{"compound": "tetragonal TiVMnFe", "space_group": "P4mm, #99", "system": "pressurized to 5 GPa", "method": "PBEsol", "cell length a [Å]": 2.861, "cell length c [Å]": 5.747, "volumetric mass density [g/cc]": 7.398, "avg. NN distance rNN [Å]": 2.461, "minimum distance from Fe to its nearest neighbors [Å]": 2.471, "longest Fe bond length in the first coordination shell [Å]": 2.977}